First-principles data

monoclinic MgCdHf<sub>2</sub>Ti<sub>2</sub>O<sub>10</sub> (space group Cm) / DFT-PBEsol / median energy of the optical transitions 7.088 eV / energy of mixing from MgHfTiO5 and CdHfTiO5 in the Cmc21 structure 3.480 meV/atom
hexagonal LaZrNi<sub>4</sub>Ga<sub>2</sub> (space group P-6m2), Pb dopant on a Ga site, 1 in 8 / DFT-HSE06 / density of states within about 0.4 eV of the Fermi level 0.526 states/eV per atom
ZrIrNiAl (space group F-43m) / DFT-PBEsol / density of states within about 0.2 eV of the Fermi level 0.650 states/eV per atom / mean Fermi velocity 3.955 10⁵ m/s / shear modulus (Hill average) 40.85 GPa / Young's modulus (Hill average) 114.5 GPa / elastic constant C11 219.7 GPa / elastic constant C12 182.0 GPa
tetragonal Hf<sub>2</sub>PdAu<sub>3</sub> (space group P4mm), (110) surface, 7.4 Å film / HISS (remark: doubtful: it includes the strain energy of another functional's geometry) / surface energy 1.59 J/m²